Calculated properties

| compound | case | functional | remark | NQCC C_Q for ¹⁷O [MHz] | quadrupole asymmetry parameter η |
|---|---|---|---|---|---|
| In-Ga-Zn oxide (amorphous, 2:1:2 metal atomic ratio) | O atom (bonded to 3 In; 2.86 Å from the defect) at interstitial H (charge +1; as a hydroxyl; nearest metals In at 2.6 Å, Zn at 2.7 Å, In at 2.7 Å, In at 2.7 Å and In at 2.8 Å) | DFT (r2SCAN) | such values missed their lab check; a learned potential made the glass | 3.97 | 0.63 |